Computed values

Task: estimate the SevenNet-l3i5+D3(BJ) (machine-learned potential) result for PtN2O2 [R-3m] (at 3 GPa).
Answer: lowest optical phonon at the zone centre (negative if imaginary) -113.9 cm⁻¹

Task: estimate the r2SCAN meta-GGA result for sodium metagallate (NaGaO2) [R-3m].
Answer: lowest optical phonon at the zone centre (negative if imaginary) 177.7 cm⁻¹, mean electronic relative permittivity 3.299, long-wavelength refractive index (mean over directions) 1.816 and birefringence (extraordinary less ordinary index) -0.175

Q: What does MACE-MPA-0 (machine-learned potential) give for NiSn2 [R-3m] (on the lattice of AuSn2) (remark: doubtful)?
A: The lowest optical phonon at the zone centre (negative if imaginary) is 81.13 cm⁻¹.

Task: estimate the r2SCAN meta-GGA result for Ag4Al3 [Immm] (+2% biaxial strain in the (001) plane, other dimensions held).
Answer: lowest optical phonon at the zone centre (negative if imaginary) 46.56 cm⁻¹

Task: estimate the PET-OMat-S (machine-learned potential) result for Pd4S [P-421c].
Answer: lowest optical phonon at the zone centre (negative if imaginary) 44.76 cm⁻¹

Task: estimate the SevenNet-0+D3(BJ) (machine-learned potential) result for TaAs [I41md] (+1.5% uniaxial strain along [001], other dimensions held).
Answer: lowest optical phonon at the zone centre (negative if imaginary) 84.12 cm⁻¹

Task: estimate the Stillinger-Weber (force field) result for Cd2ZnSeTe2 [I-4m2] (+3.6% shear strain between [001] and [100]).
Answer: lowest optical phonon at the zone centre (negative if imaginary) 66.61 cm⁻¹

Task: estimate the MACE-MPA-0 (machine-learned potential) result for Ca10MgCd [I4/mmm].
Answer: lowest optical phonon at the zone centre (negative if imaginary) 49.14 cm⁻¹

Q: What does PET-OMat-S (machine-learned potential) give for Y2Pt2Cu [Immm]?
A: The lowest optical phonon at the zone centre (negative if imaginary) is 68.63 cm⁻¹.

Q: What does r2SCAN meta-GGA give for Ni4GaGe3 [Im-3m]?
A: The lowest optical phonon at the zone centre (negative if imaginary) is 31.09 cm⁻¹.

Q: What does EAM (force field) give for Ta2Au [P4/nmm] (remark: doubtful: it relaxed to a cell whose proportions differ from the given one's by over 8%)?
A: The lowest optical phonon at the zone centre (negative if imaginary) is 61.97 cm⁻¹.

Task: estimate the PET-OMat-S (machine-learned potential) result for Au5Ni [P4/mmm].
Answer: lowest optical phonon at the zone centre (negative if imaginary) 40.01 cm⁻¹

Task: estimate the r2SCAN meta-GGA result for Mg2Sc2MoWO8 [C2/m] (+0.75% uniaxial strain along [010]) (remark: not the ground state).
Answer: lowest optical phonon at the zone centre (negative if imaginary) -267.6 cm⁻¹

Task: estimate the MACE-MPA-0+D3(BJ) (machine-learned potential) result for chalcopyrite copper gallium ditelluride (+3% uniaxial strain along [110], other dimensions held).
Answer: lowest optical phonon at the zone centre (negative if imaginary) 58.96 cm⁻¹

Task: estimate the GGA-PBEsol result for RuPt [P4/mmm].
Answer: lowest optical phonon at the zone centre (negative if imaginary) 162.4 cm⁻¹

Q: What does GGA-PBEsol give for ordered AlAs0.2Sb0.8 [Imm2] (at 1 GPa)?
A: The lowest optical phonon at the zone centre (negative if imaginary) is 52.66 cm⁻¹, the mean lattice thermal conductivity at 300 K is 24.40 W/(m K) and the mean lattice thermal conductivity at 300 K with a single isotope of each element is 24.71 W/(m K).

Q: What does PET-OMat-S (machine-learned potential) give for HfPdCoSi2 [I-4m2]?
A: The lowest optical phonon at the zone centre (negative if imaginary) is 107.1 cm⁻¹.

Q: What does HSEsol give for cubic zirconium(IV) carbide (-1% uniaxial strain along [111])?
A: The lowest optical phonon at the zone centre (negative if imaginary) is 416.5 cm⁻¹.

Q: What does HSE06 hybrid DFT give for Cs2CaH2F2 [I4/mmm] (at 2 GPa)?
A: The lowest optical phonon at the zone centre (negative if imaginary) is 54.27 cm⁻¹.

Q: What does GFN1-xTB (tight binding) give for Ag2CdI4 [I-42m] (+2.4% biaxial strain in the (100) plane, other dimensions held)?
A: The lowest optical phonon at the zone centre (negative if imaginary) is 35.74 cm⁻¹.

Q: What does SevenNet-l3i5 (machine-learned potential) give for B4PAsSb2 [I-42m]?
A: The lowest optical phonon at the zone centre (negative if imaginary) is 147.2 cm⁻¹.

Q: What does PET-MAD-S 1.6 (machine-learned potential) give for NaGaIn2F6 [R-3m]?
A: The lowest optical phonon at the zone centre (negative if imaginary) is 40.52 cm⁻¹.

Q: What does r2SCAN meta-GGA give for CaLaAuIn [F-43m]?
A: The lowest optical phonon at the zone centre (negative if imaginary) is 40.95 cm⁻¹, the electron-phonon coupling constant λ is 0.963 and the electrons' mean free path at 300 K is 3.119 nm.

Task: estimate the GGA-PBEsol result for orthorhombic CsPbBr3 [Pnma] (+0.8% uniaxial strain along [010]).
Answer: lowest optical phonon at the zone centre (negative if imaginary) 18.70 cm⁻¹, mean electronic relative permittivity 4.084 and long-wavelength refractive index (mean over directions) 2.021